Computed values

Formula	Space group	Method	Result
K2USi6O15	C2/c	r2SCAN+U	magnetization 0.068 T
Rb2U3PuO12	R-3m	r2SCAN+U	magnetization 0.13 T
MnAsTe4	P2/m	r2SCAN+rVV10	magnetization 0.19 T; P(E_F) 13 %
La6Si2Bi	Immm	r2SCAN	magnetization 0.11 T; P(E_F) 27 %